{"compound": "Fe₃CrV₄O₁₆", "space_group": "No. 5", "method": "r²SCAN+U shifted to the HSE06 gap", "lowest photon energy with direct absorption coefficient α_dir ≥ 1 μm⁻¹ [eV]": 3.26, "theoretical excess of the optical onset over the energy gap [eV]": 0.03, "lowest photon energy with direct absorption coefficient α_dir ≥ 10 μm⁻¹ [eV]": 3.86, "direct absorption coefficient at 589 nm [per μm]": 0.00, "limiting efficiency of a 0.5-micrometre-thick solar cell based on the direct absorption spectrum [%]": 2.5}
{"compound": "TiNbP₂", "space_group": "No. 164", "method": "r²SCAN", "volume per atom [Å³/atom]": 16.0}
{"compound": "C₁₀H₁₄N₂O₅", "space_group": "No. 1", "method": "r²SCAN+rVV10", "electron effective mass at 28° from [111] [mₑ]": 11, "electron effective mass at 13° from [11̄1̄] [mₑ]": 13}
{"compound": "RuGe4P4", "space_group": "P1", "method": "HSE", "theoretical lowest direct bandgap [eV]": 2.00, "theoretical E_g (with SOC) [eV]": 1.90}
{"compound": "manganese(II) tungstate", "space_group": "No. 15", "method": "r²SCAN+U+rVV10", "E_f [eV/atom]": -2.19, "measured": "MnWO4 (P2/c): formation enthalpy -2.2549 eV/atom (298 K)"}
{"compound": "Sc₄Rh₂Ag", "space_group": "No. 166", "method": "r²SCAN", "real part of the dielectric function at 633 nm": -3.6, "imaginary part of the dielectric function at 633 nm": 13}
{"compound": "BaRhF₅", "space_group": "No. 15", "method": "r²SCAN+SOC", "valence-band spin-orbit splitting Δ_SO [eV]": 0.15, "hole-band spin splitting [meV]": 0.00, "valence-band spin-splitting strength α_v [eV Å]": 0.00, "conduction-electron spin splitting [meV]": 0.00, "conduction-band spin-splitting coefficient α [eV Å]": 0.00}
{"compound": "ZrRuSn", "space_group": "No. 129", "method": "r²SCAN", "interband imaginary permittivity ε″ at 0.5 eV": 19, "interband imaginary permittivity ε″ at 0.75 eV": 19, "interband imaginary permittivity ε″ at 1 eV": 31, "interband imaginary permittivity ε″ at 1.25 eV": 16, "interband imaginary permittivity ε″ at 1.5 eV": 10, "interband imaginary permittivity ε″ at 2 eV": 15}
{"compound": "Ti10RhSb5", "space_group": "I422", "method": "r²SCAN", "N(E_F) [per eV per atom]": 0.71}
{"compound": "MgPd₂In₆", "space_group": "No. 12", "method": "r²SCAN", "perceptual lightness L*": 89, "a*": 1, "CIELAB b*": 1, "chroma (C*_ab)": 1}
{"compound": "Ca₂AgGa₆Sn", "space_group": "No. 115", "method": "r²SCAN", "interband imaginary permittivity ε″ at 0.5 eV": 29, "interband imaginary permittivity ε″ at 0.75 eV": 29, "interband imaginary permittivity ε″ at 1 eV": 29, "interband imaginary permittivity ε″ at 1.25 eV": 31, "interband imaginary permittivity ε″ at 1.5 eV": 29, "interband imaginary permittivity ε″ at 2 eV": 25}
{"compound": "Ra2LaCu2CoO7", "space_group": "Pmmm", "method": "r²SCAN+U", "electric field gradient (EFG) V_zz at radium nuclei [×10²¹ V/m²]": -19.0, "asymmetry parameter η of the Ra EFG tensor": 0.38, "electric field gradient (EFG) V_zz at lanthanum nuclei [×10²¹ V/m²]": -10.4, "asymmetry parameter η of the La EFG tensor": 0.17, "abs(C_Q) for La [MHz]": 51.7, "highest-frequency La NQR line [MHz]": 11.0}
{"compound": "EuZr4(PO4)6", "space_group": "R-3", "method": "r²SCAN", "magnetization M [Bohr magnetons per atom]": 0.20}
{"compound": "SmCo₃B₂", "space_group": "No. 191", "method": "r²SCAN", "abs(C_Q) for B [MHz]": 0.146, "highest-frequency B NQR line [MHz]": 0.073}
{"compound": "La₂Pd₃PtAs₄", "space_group": "No. 115", "method": "r²SCAN", "ρλ along the worst axis [×10⁻¹⁶ Ω m²]": 48.4}
{"compound": "Sc₆AsS₃", "space_group": "No. 11", "method": "r²SCAN", "elastic stiffness constant C11 [GPa]": 156, "elastic stiffness constant C12 [GPa]": 54.6, "elastic stiffness constant C13 [GPa]": 56.8, "elastic stiffness constant C22 [GPa]": 169, "elastic stiffness constant C23 [GPa]": 52.2, "elastic stiffness constant C33 [GPa]": 139}